Computed values

At the r²SCAN level, NbWRh6 (space group P-6m2) shows a Drude plasma energy ħΩ_p of 4.85 eV, a r.m.s. Fermi speed of 4.49 ×10⁵ m/s, a bulk resistivity × electron mean free path of 10.3 ×10⁻¹⁶ Ω m², a min. plasma freq. of 4.73 eV, a largest principal value of ω_p of 5.08 eV and a ρλ product along the best axis of 8.69 ×10⁻¹⁶ Ω m².